Computed values

DFT-r2SCAN run on Ca₃Ag₃Zn₈ (Immm, No. 71) finished: C11 = 108 GPa, C12 = 49.9 GPa, C13 = 42.5 GPa, C22 = 84.8 GPa, C23 = 51.8 GPa, C33 = 106 GPa
DFT-r2SCAN run on La₂Pd₃AuSi₄ (P4̄m2, No. 115) finished: C11 = 212 GPa, C12 = 64.1 GPa, C13 = 100 GPa, C33 = 197 GPa, C44 = 71.9 GPa, C66 = 37.8 GPa
DFT-r2SCAN run on TiFePd4 (Cmmm) finished: C44 = 79.8 GPa, C55 = 89.7 GPa, C66 = 85.0 GPa
r2SCAN+U run on MoO(SO₄) (P1̄, No. 2) finished: C24 = -13.8 GPa, C25 = 26.1 GPa, C26 = -44.0 GPa, C34 = 25.3 GPa, C35 = -35.4 GPa, C36 = -41.3 GPa
DFT-r2SCAN run on CrAu₆Ga (Fmmm, No. 69) finished: C44 = 38.1 GPa, C55 = 24.8 GPa, C66 = 47.2 GPa
DFT-r2SCAN run on Nb2CSe (P63/mmc) finished: C11 = 238 GPa, C12 = 96.3 GPa, C13 = 133 GPa, C33 = 304 GPa, C44 = 96.2 GPa
r2SCAN+rVV10 run on Ba6P2I3Br (C2/m) finished: C46 = 12.1 GPa
r2SCAN+U+rVV10 run on FeNF₂ (C2/m, No. 12) finished: C46 = 0.0 GPa
DFT-r2SCAN run on Y₄GeSe₂S (P2/m, No. 10) finished: C11 = 146 GPa, C12 = 40.2 GPa, C13 = 54.8 GPa, C22 = 147 GPa, C23 = 55.3 GPa, C33 = 129 GPa
DFT-r2SCAN run on ZrPdCu₄ (F4̄3m, No. 216) finished: C11 = 267 GPa, C12 = 120 GPa, C44 = 66.3 GPa
DFT-r2SCAN run on Cd₂P₃I (C2/c, No. 15) finished: C11 = 96.1 GPa, C12 = 45.2 GPa, C13 = 23.8 GPa, C22 = 96.5 GPa, C23 = 29.2 GPa, C33 = 85.2 GPa
DFT-r2SCAN run on CsAu(IO3)4 (C2) finished: C11 = 42.8 GPa, C12 = 8.9 GPa, C13 = 9.4 GPa, C22 = 23.0 GPa, C23 = 14.3 GPa, C33 = 46.4 GPa